Simulation summary

Compound & Symmetry & Case & Theory & Remark & Result \\
\hline
CaMg$_2$Te$_3$ & Immm, No. 71 & - & MS-B86bl & - & volume 29.1 Å³ per atom \\
AgBPt$_2$ & P$\bar{3}$m1, No. 164 & - & DFT-PBEsol & - & volume 14.1 Å³ per atom \\
Hf2SnZrSe8 & P3m1 & - & DFT-r2SCAN & doubtful: it includes the strain energy of another functional's geometry & formation energy -1.28 eV per atom \\
Mg2CdZnSe4 & P-4m2 & +1% biaxial strain in the (110) plane & r2SCANh & - & calculated smallest direct gap 2.700 eV \\
F$_5$MoNa$_2$O & I4mm, No. 107 & - & WC & - & formation energy -2.50 eV per atom \\
CuIrW$_2$ & Cmmm, No. 65 & - & PET-MAD-S 1.6 (machine-learned potential) & - & bulk modulus 267 GPa \\
Nb2Ti2CN3 & P2/m & - & SevenNet-0 (machine-learned potential) & - & bulk modulus 269 GPa \\
Ca$_4$Cd$_4$Ge$_3$Si & I4mm, No. 107 & - & DFT-r2SCAN & without LO-TO splitting & highest zone-center phonon 233 cm⁻¹ \\